Calculated properties

Formula & Symmetry & System & Functional & Remark & Result \\
\hline
monoclinic Ga2O3 & #12 & isostructural with β-Ga2O3, b < c < a setting, β = 104°, [001] compressive loading, remaining stresses relaxed to zero & DFT (r2SCAN) & past the first instability in r2SCAN & compressive true stress σ_true at 12% compressive strain 31.6 GPa; compressive true stress σ_true at 14% compressive strain 38.7 GPa; compressive true stress σ_true at 16% compressive strain 46.5 GPa; compressive true stress σ_true at 18% compressive strain 55.9 GPa; compressive true stress σ_true at 20% compressive strain 66.5 GPa; compressive true stress σ_true at 22% compressive strain 78.7 GPa \\
RuSi & Pm-3m & in compression along [110], other stresses relaxed & RPBE & past the first instability in r2SCAN & compressive true stress σ_true at 15% compressive strain 35.2 GPa; compressive true stress σ_true at 16% compressive strain 33.1 GPa \\
hexagonal ZnO & #186 & hexagonal wurtzite, compressive loading parallel to [2-1-10], cell otherwise free to deform & DFT (PBEsol) & - & compressive true stress σ_true at 12% compressive strain 16.7 GPa \\
cubic InAs & #216 & under uniaxial compression along [110], all other stress components relaxed & DFT (r2SCAN) & - & compressive true stress σ_true at 12% compressive strain 11.7 GPa \\